Computed values

F_i at the Σ3 (112)[1-10] STGB in CsCl-type NiAl, 4.98 solute atoms per nm²
functional: LAK + Landauer transport
remark: the same calculation in r2SCAN missed its lab check on pure metals' clean boundaries; the solute changed the boundary's structure; may not be converged
ΔRA relative to the clean boundary: 0.806 fΩ m²
ASR (area-specific resistance): 1.11 fΩ m²
average electron reflection coefficient: 53.7 %
Landauer conductance per unit area: 0.4834 ×10¹⁵ S/m²

S at the Σ11 (113)[1-10] symmetric tilt grain boundary in fcc Ir, substituting for Ir, 8.16 solute atoms per nm²
functional: r2SCAN + Landauer transport
remark: this method missed its lab check on pure metals' clean boundaries; may not be converged
ΔRA relative to the clean boundary: 0.525 fΩ m²
ASR (area-specific resistance): 0.809 fΩ m²
average electron reflection coefficient: 62.2 %
Landauer conductance per unit area: 0.7691 ×10¹⁵ S/m²

P at the Σ5 (310)[001] symmetric tilt grain boundary in bcc Mo, interstitial, 6.37 solute atoms per nm²
functional: LAK + Landauer transport
remark: the same calculation in r2SCAN missed its lab check on pure metals' clean boundaries; the solute changed the boundary's structure; may not be converged
ΔRA relative to the clean boundary: 0.575 fΩ m²
ASR (area-specific resistance): 1.28 fΩ m²
average electron reflection coefficient: 60.3 %
Landauer conductance per unit area: 0.4713 ×10¹⁵ S/m²

interstitial O at the asymmetric 53-degree grain boundary (12 -10 -2 3)/(-4 -6 10 13) in hcp Ru, site ranked 100 of 161 from the most stable by a learned potential, 0.77 solute atoms per nm²
functional: PBEsol + Landauer transport
remark: the same calculation in r2SCAN missed its lab check on pure metals' clean boundaries
ΔRA relative to the clean boundary: 0.068 fΩ m²
ASR (area-specific resistance): 0.855 fΩ m²
mean grain-boundary reflection probability for electrons from the (12 -10 -2 3) grain: 54.0 %
mean grain-boundary reflection probability for electrons from the (-4 -6 10 13) grain: 60.9 %
Landauer conductance per unit area: 0.6716 ×10¹⁵ S/m²

interstitial oxygen impurity at the (111) twin plane of NiSi (MnP prototype), 0.88 solute atoms per nm²
functional: LAK + Landauer transport
remark: the same calculation in r2SCAN missed its lab check on pure metals' clean boundaries; may not be converged
ΔRA relative to the clean boundary: 0.020 fΩ m²
ASR (area-specific resistance): 1.65 fΩ m²
average electron reflection coefficient: 50.0 %
Landauer conductance per unit area: 0.3035 ×10¹⁵ S/m²

B at the Σ9 (114)[1-10] symmetric tilt grain boundary in bcc W, interstitial, 4.69 solute atoms per nm²
functional: PBEsol + Landauer transport
remark: the same calculation in r2SCAN missed its lab check on pure metals' clean boundaries; the functionals differ widely on the added resistance; may not be converged
ΔRA relative to the clean boundary: 0.23 fΩ m²
ASR (area-specific resistance): 1.45 fΩ m²
average electron reflection coefficient: 58.0 %
Landauer conductance per unit area: 0.3994 ×10¹⁵ S/m²

RuAl (CsCl structure) Σ3 (111)[1-10] STGB containing Co substituted for Al, 3.24 solute atoms per nm²
functional: r2SCAN + Landauer transport
remark: this method missed its lab check on pure metals' clean boundaries; what a magnetic solute adds depends strongly on the functional; the functionals differ on the solute's moment; may not be converged
ΔRA relative to the clean boundary: 0.58 fΩ m²
ASR (area-specific resistance): 2.08 fΩ m²
average electron reflection coefficient: 74.3 %
Landauer conductance per unit area: 0.3570 ×10¹⁵ S/m²

O at the Σ3(111)[1-10] coherent twin boundary in fcc Rh, interstitial, 5.33 solute atoms per nm²
functional: PBEsol + Landauer transport
remark: the same calculation in r2SCAN missed its lab check on pure metals' clean boundaries; the solute hardly binds there; the solute's site lies off the boundary plane; may not be converged
ΔRA relative to the clean boundary: 0.39 fΩ m²
ASR (area-specific resistance): 0.468 fΩ m²
average electron reflection coefficient: 50.9 %
Landauer conductance per unit area: 1.087 ×10¹⁵ S/m²

P substituting for Si at the (131) twin boundary in C54 TiSi2, 1.37 solute atoms per nm², with a the shortest axis and c the longest
functional: r2SCAN + Landauer transport
remark: this method missed its lab check on pure metals' clean boundaries; may not be converged
ΔRA relative to the clean boundary: -0.020 fΩ m²
ASR (area-specific resistance): 1.92 fΩ m²
average electron reflection coefficient: 54.5 %
Landauer conductance per unit area: 0.2834 ×10¹⁵ S/m²

Cl in the Σ = 5 (310) symmetric tilt boundary of fcc Cu, tilt axis [001], substituting for Cu, 1.24 solute atoms per nm²
functional: r2SCAN + Landauer transport
remark: this method missed its lab check on pure metals' clean boundaries
ΔRA relative to the clean boundary: 0.165 fΩ m²
ASR (area-specific resistance): 0.318 fΩ m²
average electron reflection coefficient: 26.7 %
Landauer conductance per unit area: 0.8394 ×10¹⁵ S/m²

substitutional Ag on the Si site at the (112)[1-10] symmetric tilt grain boundary of C11b MoSi2, 1.22 solute atoms per nm²
functional: r2SCAN + Landauer transport
remark: this method missed its lab check on pure metals' clean boundaries; may not be converged; sensitive to the cell, as the crystal has few channels
ΔRA relative to the clean boundary: 1.1 fΩ m²
ASR (area-specific resistance): 15.9 fΩ m²
average electron reflection coefficient: 67.4 %
Landauer conductance per unit area: 0.04230 ×10¹⁵ S/m²

Cl substituting for Si at the Σ3 (112)[1-10] symmetric tilt grain boundary in fluorite CoSi2, 0.96 solute atoms per nm²
functional: r2SCAN + Landauer transport
remark: this method missed its lab check on pure metals' clean boundaries; may not be converged
ΔRA relative to the clean boundary: -0.39 fΩ m²
ASR (area-specific resistance): 1.32 fΩ m²
average electron reflection coefficient: 51.6 %
Landauer conductance per unit area: 0.3925 ×10¹⁵ S/m²